Computed values

formula; space group; system; functional; remark; result
Ti2NbV2Fe; C2/m; -1.5% (100) biaxial strain; r2SCAN; doubtful: the average over energy may be far from the value at the Fermi level itself, and can even change the other way; density of states within about 0.2 eV of the Fermi level 0.808 states/eV per atom
NbSbS; Immm; -; r2SCAN; -; volume 20.4 Å³ per atom
Ti3TaSe6Te2; P2/m; keeping the Hf3TaSe6Te2 lattice; r2SCAN+rVV10; -; theoretical band gap 0.00 eV
Hf2NbV5S12; P1; +1.2% (001) biaxial strain; PBEsol; without LO-TO splitting; top optical phonon 435 cm⁻¹
Mo3Ru; Immm; -; MS0; -; volume 15.1 Å³ per atom
Zr3V2Zn; P4/mmm; -; r2SCAN; "not the ground state; doubtful; without LO-TO splitting"; top optical phonon 222 cm⁻¹
InGa5Bi6; P3m1; at p = 8 GPa; r2SCAN; without LO-TO splitting; top optical phonon 219 cm⁻¹
ZrCoNi4; F-43m; at p = 2.5 GPa; HSE12s; doubtful: the run may have ended in a false, metastable or unconverged electronic or spin state; volume 12.6 Å³ per atom
MgAs2O6; P-31m; -; SevenNet-l3i5 (machine-learned potential); without LO-TO splitting; top optical phonon 692 cm⁻¹
BaSrSe2O8; R-3; -; HSE06; -; elastic Debye temperature 264.6 K
Ba2AgAs; R-3m; -; PBEsol; -; lowest optical phonon at the zone centre (negative if imaginary) 57.82 cm⁻¹
In2SnS; I-42d; -; PBEsol; -; "elastic constant C44 22.94 GPa; Poisson's ratio (Hill average) 0.332; longitudinal speed of sound in a polycrystal 3.511 km/s; transverse speed of sound in a polycrystal 1.761 km/s; elastic Debye temperature 188.1 K"